DFT results

Q: What does r2SCAN give for Ca2Ir2O7 (calcium iridium oxide) (Fd-3m)?
A: The principal component of the electric field gradient at the iridium site is -20.5 ×10²¹ V/m² and the ηQ(Ir) is 0.00.

Q: What does r2SCAN give for Cr2RhIr (I4/mmm)?
A: The antiferromagnetic transition temperature is 771 K and the mean-field critical temperature is 1250 K.

Task: estimate the r2SCAN shifted to the HSE06 gap result for AgTa2O6 (silver tantalum oxide) (C2/m).
Answer: direct absorption coefficient at 589 nm 28 per μm

Q: What does r2SCAN give for Mg3Ir3Zn2B (magnesium iridium zinc boride) (P-62m)?
A: The modulus of the iridium nuclear quadrupole coupling e²Qq/h is 77.6 MHz and the highest nuclear quadrupole resonance frequency of iridium is 42.7 MHz.

Task: estimate the r2SCAN with spin–orbit coupling result for BaLaCuS3 (barium lanthanum copper sulfide) (Pnma) (remark: The undoped crystal's own electrons and holes change the coefficient by 10 μV/K or more up to 10¹⁸ per cm³ at 900 K, and the second set's often at heavier doping and lower temperature too. Those values hang on the gap, and on giving electrons and holes the same relaxation time. r2SCAN usually makes a gap too narrow).
Answer: undoped Seebeck coefficient at 600 K in the density-of-states scattering model -1016 μV/K

Task: estimate the r2SCAN with spin–orbit coupling result for holes in Y4C7 (P21/c) (remark: The undoped crystal's own electrons and holes change the coefficient by 10 μV/K or more up to 10¹⁹ per cm³ at 900 K, and the second set's often at heavier doping and lower temperature too. Those values hang on the gap, and on giving electrons and holes the same relaxation time. r2SCAN usually makes a gap too narrow. HSE06 gives these bands a gap of 1.19 eV).
Answer: largest ratio of power factor to scattering time at 600 K 19 ×10¹⁰ W/(m K² s) and largest ratio of power factor to scattering time at 900 K 27 ×10¹⁰ W/(m K² s)

Q: What does r2SCAN with HSE06 band edges give for O vacancy in Cd2ZnO3 (Imm2) (site 2b at 0 0.5 0.72) (remark: further charges may be stable)?
A: The (2+/+) defect level above the top of the valence band is 1.22 eV, the (2+/+) defect level below the bottom of the conduction band is 0.04 eV, the (+/0) defect level above the top of the valence band is 1.25 eV and the (+/0) defect level below the bottom of the conduction band is 0.01 eV.

Task: estimate the r2SCAN with spin–orbit coupling result for intermetallic Sr2Mn2Ni15 (R-3m).
Answer: m_orb(Sr) for M ∥ c -0.002 μ_B, m_orb(Mn) for M ∥ c 0.015 μ_B, mL(Sr) with spins along the a direction -0.001 μ_B and mL(Mn) with spins along the a direction 0.014 μ_B

Q: What does r2SCAN give for a (111) slab of YBi12O20 (yttrium bismuth oxide) (I23) (terminated by O (out of Bi3O7), with 3 O beneath and, on the other side, terminated by Bi3O6 (out of Bi3O7), with 3 O beneath)?
A: The directionally averaged mean tensile surface stress f is 0.0 N/m.

Task: estimate the r2SCAN result for Ir-193 Mossbauer data on intermetallic Mg3Ir3CuGa2 (P-62m).
Answer: ΔEQ(Ir) -3.46 mm/s, principal component of the electric field gradient at the iridium site -21.8 ×10²¹ V/m² and ηQ(Ir) 0.40

Q: What does HSE06 give for In vacancy in corundum-type In2O3 (R-3c) (remark: further charges may be stable)?
A: The (-/2-) defect level above the top of the valence band is 1.91 eV, the (-/2-) defect level below the bottom of the conduction band is 0.83 eV, the (2-/3-) defect level above the top of the valence band is 1.91 eV and the (2-/3-) defect level below the bottom of the conduction band is 0.83 eV.

Task: estimate the HSE06 with spin–orbit coupling result for CdBaSbF (P4/nmm).
Answer: undoped Seebeck coefficient at 300 K in the density-of-states scattering model -886 μV/K

Q: What does r2SCAN give for antiperovskite InCo3N?
A: The upper limit of the phonon spectrum is 628 cm⁻¹, the average phonon frequency is 257 cm⁻¹, the Debye characteristic temperature from the first moment of the phonon spectrum is 494 K and the widest phononic band gap is 122 cm⁻¹.

Task: estimate the r2SCAN result for Fe5IrSi2 (iron iridium silicide) (P-4m2).
Answer: principal component of the electric field gradient at the iridium site -0.63 ×10²¹ V/m², ηQ(Ir) 0.00, modulus of the iridium nuclear quadrupole coupling e²Qq/h 12.3 MHz, highest nuclear quadrupole resonance frequency of iridium 6.17 MHz and ηQ(Si) 0.08

Q: What does r2SCAN+U+rVV10 give for Mo2SbO8 (C2/m)?
A: The closest Mo–O contact distance is 1.77 angstrom and the closest Sb–O contact distance is 1.97 angstrom.

Q: What does r2SCAN give for CoPd3Pt4 (I4/mmm)?
A: The mean Co Bader volume is 10.0 Å3, the mean Pd Bader volume is 14.1 Å3 and the mean Pt Bader volume is 16.5 Å3.

Q: What does r2SCAN shifted to the HSE06 gap with spin–orbit coupling give for BiZrCl2 (bismuth zirconium chloride) (P-1)?
A: The direct absorption coefficient at 589 nm is 39 per μm.

Q: What does r2SCAN+rVV10 give for C10H18AuClCuN4O4 (C2221)?
A: The modulus of the gold nuclear quadrupole coupling e²Qq/h is 1259 MHz and the highest nuclear quadrupole resonance frequency of gold is 630 MHz.

Task: estimate the HSE06 with spin–orbit coupling result for valence-band holes in AgInTe2 (silver indium telluride) (Pna21).
Answer: thermoelectric power at 300 K and a carrier density of 1e+21 cm⁻³ 26 μV/K

Q: What does r2SCAN give for PtTiO4 (platinum titanium oxide) (I41md)?
A: The Pt RMS displacement per axis at 0 K is 0.024 angstrom, the Ti RMS displacement per axis at 0 K is 0.041 angstrom and the O RMS displacement per axis at 0 K is 0.052 angstrom.

Task: estimate the HSE06 with spin–orbit coupling result for Ba6BiP3 (barium bismuth phosphide) (P21/m).
Answer: intrinsic S at 600 K 10 μV/K

Q: What does r2SCAN give for Co3Ir2 (C2/m)?
A: The upper limit of the phonon spectrum is 248 cm⁻¹, the average phonon frequency is 164 cm⁻¹, the Debye characteristic temperature from the first moment of the phonon spectrum is 314 K and the widest phononic band gap is 0 cm⁻¹.

Q: What does r2SCAN give for Hf3Mo2Pt (P-3m1)?
A: The principal component of the electric field gradient at the platinum site is -1.11 ×10²¹ V/m² and the ηQ(Pt) is 0.00.

Q: What does r2SCAN give for MgPtAu4 (C2/c)?
A: The principal component of the electric field gradient at the platinum site is 8.12 ×10²¹ V/m² and the ηQ(Pt) is 0.34.

Q: What does r2SCAN give for Au-197 Mossbauer data on Sr12Au6N (strontium gold nitride) (R-3)?
A: The ΔEQ(Au) is 1.64 mm/s, the principal component of the electric field gradient at the gold site is 14.0 ×10²¹ V/m² and the ηQ(Au) is 0.80.

Task: estimate the r2SCAN result for Ca4PtAu (P4/mmm).
Answer: principal component of the electric field gradient at the gold site -3.11 ×10²¹ V/m², ηQ(Au) 0.00, modulus of the gold nuclear quadrupole coupling e²Qq/h 41.1 MHz and highest nuclear quadrupole resonance frequency of gold 20.5 MHz

Task: estimate the r2SCAN result for Ca3Pm2UN6 (calcium promethium uranium nitride) (C2/m) (remark: 4f levels left out).
Answer: energy of formation including the spin-orbit interaction -1.584 eV atom⁻¹

Q: What does r2SCAN with spin–orbit coupling give for intermetallic YMg6Ti (P4/mmm)?
A: The m_orb(Y) for M ∥ c is -0.013 μ_B, the m_orb(Ti) for M ∥ c is -0.023 μ_B, the mL(Y) with spins along the a direction is -0.012 μ_B and the mL(Ti) with spins along the a direction is -0.020 μ_B.

Q: What does r2SCAN give for NaIrS2O8 (C2/m)?
A: The principal component of the electric field gradient at the iridium site is 4.90 ×10²¹ V/m² and the ηQ(Ir) is 0.45.

Task: estimate the r2SCAN with spin–orbit coupling result for valence-band holes in nalipoite (Li2NaPO4) (remark: The holes are so heavy that they may hop rather than move in bands, which the calculation assumes).
Answer: largest ratio of power factor to scattering time at 600 K 16 ×10¹⁰ W/(m K² s) and largest ratio of power factor to scattering time at 900 K 16 ×10¹⁰ W/(m K² s)

Task: estimate the r2SCAN result for Au-197 Mossbauer data on intermetallic LaCuAuGa2 (Imm2).
Answer: ΔEQ(Au) 0.28 mm/s, principal component of the electric field gradient at the gold site 2.58 ×10²¹ V/m² and ηQ(Au) 0.41

Task: estimate the r2SCAN with spin–orbit coupling result for YCo2RhB2 (yttrium cobalt rhodium boride) (Cmmm).
Answer: m_orb(Co) for M ∥ c 0.027 μ_B